Computed values

formula & system & functional & remark & E_sol, N from HF and NH3, H2O given off [eV per N] & doping-induced change in the vacuum level difference (dopant-side surface minus opposite surface) [eV] \\
\hline
I41/amd TiO2 (anatase) as a freestanding (101) slab 6 cation layers thick & 2×1 cell, bare, doped with 1 N for O and 1 F for O per 39 Å² cell, dopants in the outermost cation layer & LDA on r2SCAN+rVV10 geometries & not checked against measurements & 1.099 & -0.05 \\